First-principles data

PdSO3 in P21/m
functional: r2SCAN+rVV10
CBM effective mass: 0.46 m₀

orthorhombic barium thorium selenide (Ba<sub>3</sub>ThSe<sub>7</sub>) in #44
functional: r2SCAN+rVV10
CBM effective mass: 0.40 m₀

orthorhombic ZnBr<sub>2</sub>·2H<sub>2</sub>O in #71
functional: r2SCAN+rVV10
CBM effective mass: 0.38 m₀

rubidium lithium fluoride RbLi₂F₃ in I4/mmm
functional: DFT (r2SCAN)
CBM effective mass: 0.58 m₀

VP4O12 in P21
functional: r2SCAN+U
CBM effective mass: 27.00 m₀

orthorhombic Sm<sub>4</sub>GaSbS<sub>9</sub> in #41
functional: DFT (r2SCAN)
CBM effective mass: 2.30 m₀

rhombohedral bismuth gold oxide (BiAuO<sub>2</sub>) in #166
functional: DFT (r2SCAN)
CBM effective mass: 0.46 m₀

triclinic C<sub>11</sub>H<sub>20</sub>N<sub>2</sub>O<sub>3</sub> in #1
functional: r2SCAN+rVV10
CBM effective mass: 15.00 m₀

tetragonal ordered Ba<sub>0.8</sub>Sr<sub>0.2</sub>SnO<sub>3</sub> in #123
functional: DFT (r2SCAN)
CBM effective mass: 0.21 m₀

C8H24O12Si8 in R-3
functional: r2SCAN+rVV10
CBM effective mass: 0.58 m₀

orthorhombic Ag2SO4 in Fddd
functional: DFT (r2SCAN)
CBM effective mass: 0.48 m₀

rhombohedral thallium lanthanum plutonium sulfide (Tl<sub>4</sub>La<sub>3</sub>PuS<sub>8</sub>) in #166
functional: r2SCAN+rVV10
CBM effective mass: 13.00 m₀